Relaxed structures from a DFT study of the etch step (*Ge)GeF3 → *GeF + GeF2(g) (GeF2 leaving) on Ge(111), with one H on each top Ge atom

They can include metastable forms, forms that only their symmetry keeps from distorting, and reference structures, such as a clean host or a free molecule. Many lattices were held, and may come from another functional. Learned potentials proposed many of the starting structures, and made any amorphous part.

A slab (3 F, 55 Ge and 17 H atoms), relaxed in r2SCAN+rVV10 with the first 27 atoms held:
75
Lattice="11.9997 0 0 -5.9999 10.3921 0 0 0 25" pbc="T T F"
H 0 0 6
H 4 0 6
H 8 0 6
H -2 3.464 6
H 2 3.464 6
H 6 3.464 6
H -4 6.928 6
H 0 6.928 6
H 4 6.928 6
Ge 0 0 7.541
Ge 4 0 7.541
Ge 8 0 7.541
Ge -2 3.464 7.541
Ge 2 3.464 7.541
Ge 6 3.464 7.541
Ge -4 6.928 7.541
Ge 0 6.928 7.541
Ge 4 6.928 7.541
Ge 0 2.309 8.358
Ge 4 2.309 8.358
Ge 8 2.309 8.358
Ge -2 5.773 8.358
Ge 2 5.773 8.358
Ge 6 5.773 8.358
Ge -4 9.237 8.358
Ge 0 9.237 8.358
Ge 4 9.237 8.358
Ge -0.011 2.308 10.798
Ge 3.993 2.301 10.793
Ge 7.991 2.308 10.798
Ge -2.008 5.773 10.798
Ge 1.991 5.768 10.797
Ge 6 5.771 10.796
Ge -3.996 9.243 10.792
Ge -0.007 9.236 10.794
Ge 3.995 9.238 10.797
Ge 5.995 1.15 11.62
Ge 1.991 1.156 11.621
Ge 9.991 1.153 11.621
Ge -0.008 4.616 11.62
Ge 3.998 4.61 11.599
Ge 7.996 4.616 11.624
Ge -2.003 8.08 11.619
Ge 1.994 8.08 11.606
Ge 6.006 8.086 11.598
Ge 4.003 4.568 14.039
Ge 1.966 8.097 14.048
Ge 6.039 8.103 14.038
Ge 6 1.148 14.064
Ge 2 1.152 14.065
Ge 9.999 1.152 14.066
Ge -0.003 4.615 14.064
Ge 8 4.617 14.069
Ge -2.002 8.083 14.064
Ge 4.007 6.917 14.692
Ge -0.001 0.004 14.862
Ge 8.004 0.001 14.864
Ge 1.994 3.46 14.86
Ge 6.011 3.454 14.862
Ge 10 3.461 14.855
Ge -3.993 6.921 14.863
Ge -0.007 6.918 14.86
Ge -1.999 10.39 14.853
H -2 3.466 16.403
H 2.02 3.469 16.406
H 5.988 3.46 16.408
H 0.014 6.931 16.406
H 7.991 6.939 16.409
H -1.996 10.386 16.401
H 2.002 10.371 16.41
H 6.004 10.37 16.408
Ge 4.062 6.918 17.103
F 5.449 6.134 17.787
F 4.088 8.498 17.813
F 2.725 6.135 17.877

A slab (3 F, 55 Ge and 17 H atoms), relaxed in r2SCAN+rVV10 with the first 27 atoms held:
75
Lattice="11.9997 0 0 -5.9999 10.3921 0 0 0 25" pbc="T T F"
H 0 0 6
H 4 0 6
H 8 0 6
H -2 3.464 6
H 2 3.464 6
H 6 3.464 6
H -4 6.928 6
H 0 6.928 6
H 4 6.928 6
Ge 0 0 7.541
Ge 4 0 7.541
Ge 8 0 7.541
Ge -2 3.464 7.541
Ge 2 3.464 7.541
Ge 6 3.464 7.541
Ge -4 6.928 7.541
Ge 0 6.928 7.541
Ge 4 6.928 7.541
Ge 0 2.309 8.358
Ge 4 2.309 8.358
Ge 8 2.309 8.358
Ge -2 5.773 8.358
Ge 2 5.773 8.358
Ge 6 5.773 8.358
Ge -4 9.237 8.358
Ge 0 9.237 8.358
Ge 4 9.237 8.358
Ge -0.004 2.31 10.798
Ge 3.996 2.302 10.794
Ge 7.997 2.311 10.798
Ge -2.002 5.773 10.798
Ge 1.994 5.772 10.797
Ge 6.001 5.771 10.797
Ge -3.996 9.241 10.794
Ge -0.012 9.243 10.794
Ge 3.996 9.242 10.797
Ge 1.995 1.155 11.621
Ge 5.999 1.157 11.62
Ge 9.998 1.157 11.623
Ge -0.002 4.618 11.624
Ge 3.999 4.612 11.602
Ge 8 4.618 11.625
Ge -2.003 8.079 11.621
Ge 1.992 8.086 11.602
Ge 6.002 8.084 11.602
Ge 4.004 4.574 14.045
Ge 1.963 8.102 14.044
Ge 6.038 8.103 14.044
Ge 2.002 1.153 14.065
Ge 5.999 1.153 14.063
Ge 10.001 1.155 14.068
Ge 0.002 4.619 14.068
Ge 8.002 4.615 14.071
Ge -1.999 8.081 14.065
Ge 4.003 6.927 14.696
Ge -1.997 10.389 14.85
Ge 0.002 0.007 14.863
Ge 8.003 0.006 14.859
Ge -1.994 3.463 14.859
Ge 1.996 3.459 14.864
Ge 6.012 3.456 14.866
Ge -3.992 6.92 14.862
Ge -0.005 6.922 14.865
H -1.981 3.466 16.407
H 2.021 3.46 16.41
H 5.991 3.454 16.411
H 0.008 6.939 16.41
H 7.99 6.937 16.409
H -5.988 10.374 16.409
H -1.995 10.386 16.398
H 2.001 10.372 16.406
Ge 3.955 6.873 17.108
F 2.488 6.205 17.748
F 5.199 5.904 17.827
F 4.1 8.402 17.91

A slab (3 F, 55 Ge and 17 H atoms), relaxed in r2SCAN+rVV10 with the first 27 atoms held:
75
Lattice="11.9997 0 0 -5.9999 10.3921 0 0 0 25" pbc="T T F"
H 0 0 6
H 4 0 6
H 8 0 6
H -2 3.464 6
H 2 3.464 6
H 6 3.464 6
H -4 6.928 6
H 0 6.928 6
H 4 6.928 6
Ge 0 0 7.541
Ge 4 0 7.541
Ge 8 0 7.541
Ge -2 3.464 7.541
Ge 2 3.464 7.541
Ge 6 3.464 7.541
Ge -4 6.928 7.541
Ge 0 6.928 7.541
Ge 4 6.928 7.541
Ge 0 2.309 8.358
Ge 4 2.309 8.358
Ge 8 2.309 8.358
Ge -2 5.773 8.358
Ge 2 5.773 8.358
Ge 6 5.773 8.358
Ge -4 9.237 8.358
Ge 0 9.237 8.358
Ge 4 9.237 8.358
Ge -0.001 2.316 10.797
Ge 4.001 2.315 10.801
Ge 8 2.31 10.794
Ge -1.995 5.77 10.795
Ge 2.002 5.767 10.809
Ge 5.994 5.764 10.802
Ge -3.995 9.243 10.781
Ge -0.002 9.238 10.792
Ge 3.995 9.24 10.797
Ge 1.999 1.155 11.601
Ge 6.002 1.154 11.611
Ge 10.001 1.157 11.615
Ge 0.002 4.619 11.644
Ge 8.004 4.618 11.61
Ge -2.003 8.081 11.596
Ge 1.998 8.079 11.622
Ge 6.006 8.083 11.581
Ge 4 4.619 11.67
Ge 5.997 1.148 14.049
Ge 2.002 1.157 14.033
Ge -2.004 8.084 14.026
Ge 6.043 8.104 14.017
Ge 10.001 1.154 14.056
Ge 0.008 4.617 14.097
Ge 8.004 4.612 14.05
Ge 1.947 8.091 14.081
Ge 4.007 4.561 14.155
Ge 4.014 6.947 14.695
Ge 0.008 0.006 14.83
Ge 8 0.008 14.847
Ge -3.989 6.92 14.828
Ge -2.006 10.386 14.825
Ge 1.981 3.43 14.903
Ge 6.043 3.435 14.881
Ge 10 3.46 14.85
Ge -0.041 6.927 14.876
H 7.997 0.016 16.395
H 1.952 3.292 16.435
H 6.12 3.38 16.418
H 9.982 3.447 16.399
H -3.997 6.943 16.376
H -0.145 7.009 16.41
H -5.975 10.376 16.378
H -2.008 10.377 16.374
F 4.206 7.24 16.559
F 2.016 5.868 16.91
F 4.285 4.714 17.447
Ge 3.373 6.115 18.063
